{"compound": "fluorinated hexagonal (wurtzite) ZnO(10-10) with a surface F density of 11.9 nm⁻²", "system": "surface Zn atom (bonded to O and 2 F, and to N of the adsorbate; 0.2 Å below the adsorbate-free surface's top heavy atom) beside intact adsorbed SiMe2(NMe2)2, adsorbed at an areal density of 0.75/nm²", "method": "HSE06 ΔSCF on r²SCAN+rVV10 geometries", "remark": "its lab check passed, but had no case like this; the surface is metastable, as it has a lower form; a bond of the surface opens", "Zn 2p3/2 core-level shift with respect to the substrate line [eV]": -0.07}